Calculated properties

crystal	space group	system	functional	remark	formation energy E_f [eV]
orthorhombic Au₄Cu₃Ni	#47	neutral missing nickel atom, 32-atom supercell, referenced to the pure elements	SevenNet-0 (machine-learned potential)	-	0.00
La2Ag2SiSn	P3m1	neutral Si vacancy, 24-atom cell, from the pure elements	r2SCAN	doubtful: it includes the strain energy of another functional's geometry	2.33
tetragonal MgNiRh₂	#119	neutral magnesium-on-rhodium antisite (site 1 of 2), 32-atom supercell, referenced to the pure elements	PBEsol	-	-0.29
monoclinic Ge₅Si₄Sn₃	#8	neutral missing germanium atom (site 3 of 5), 36-atom supercell, referenced to the pure elements	vdW-DF3-opt1	doubtful: it includes the strain energy of another functional's geometry	1.43
monoclinic C₄O₃Zr₈	#12	neutral missing carbon atom (site 1 of 3), 30-atom supercell, referenced to the pure elements	PBEsol	-	3.15
monoclinic LaRhSi₂	#11	neutral rhodium-on-silicon antisite (3-fold site), 32-atom supercell, referenced to the pure elements	r2SCAN	-	-0.08
rhombohedral Au₆Ba₂PdSi	#166	neutral missing barium atom, 30-atom supercell, referenced to the pure elements	PBEsol	-	3.34
monoclinic Al₅As₆In₂Sb	#8	neutral missing arsenic atom (site 1 of 6), 42-atom supercell, referenced to the pure elements	PBEsol	-	3.85